Simulation summary

| formula | space group | case | functional | remark | result |
|---|---|---|---|---|---|
| OsSi | #221 | suspended 0.44 nm diameter [111]-oriented nanowire, 6 atoms/cell, cell formula Os$_{3}$Si$_{3}$, 300 K, I ∥ wire axis | PBEsol on rescaled r2SCAN geometries | not checked against measurements | ballistic conductance G with a rigid -0.2 eV shift of the Fermi level 3.93 G₀; ballistic conductance G with a rigid -0.1 eV shift of the Fermi level 3.92 G₀; ballistic conductance G with a rigid +0.1 eV shift of the Fermi level 2.60 G₀; ballistic conductance G with a rigid +0.2 eV shift of the Fermi level 3.22 G₀ |
| PdSi | #62 | suspended 0.97 nm diameter [100]-oriented nanowire, 28 atoms/cell, cell formula Pd$_{14}$Si$_{14}$, 300 K, I ∥ wire axis | PBEsol on rescaled r2SCAN geometries | not checked against measurements; partly reconstructed from the ideal cut | conductance in the ballistic limit 3.08 G₀; specific ballistic conductance G$_{b}$/A 0.326 ×10¹⁵ S/m²; ballistic conductance per unit area normalised by its bulk value 0.539; σ/σ$_{bulk}$ in the constant relaxation time approximation with τ = τ$_{bulk}$ 0.383 |
| Co | #225 | suspended 0.47 nm diameter [111]-oriented nanowire, 10 atoms per unit cell, T = 300 K, transport along the wire axis | r2SCAN on rescaled PBEsol geometries | not checked against measurements; partly reconstructed from the ideal cut; a lower magnetic state may have been missed; the density wasn't fully converged | ballistic conductance G with a rigid -0.2 eV shift of the Fermi level 2.33 G₀; ballistic conductance G with a rigid -0.1 eV shift of the Fermi level 2.39 G₀; ballistic conductance G with a rigid +0.1 eV shift of the Fermi level 2.02 G₀; ballistic conductance G with a rigid +0.2 eV shift of the Fermi level 1.77 G₀ |
| Ta2N | P-3m1 | free-standing 0.44 nm diameter [10-10] nanowire, 6 atoms per repeat, as Ta4N2, 300 K, current along the wire | PBEsol on rescaled r2SCAN geometries | not checked against measurements; functionals differ widely on its moments | conductance in the ballistic limit 4.90 G₀; specific ballistic conductance G$_{b}$/A 2.54 ×10¹⁵ S/m²; ballistic conductance per unit area normalised by its bulk value 3.65; σ/σ$_{bulk}$ in the constant relaxation time approximation with τ = τ$_{bulk}$ 3.39 |